{"compound": "zirconium tungsten nitride Zr3WN6", "space_group": "Cmc2_1, orthorhombic", "method": "the study of doping limits (r2SCAN, against HSE06's band edges)", "upper limit of the Fermi level under n-type doping, measured down from the CBM [eV]": -0.157, "p-type Fermi-level pinning energy above the valence-band maximum [eV]": 1.14}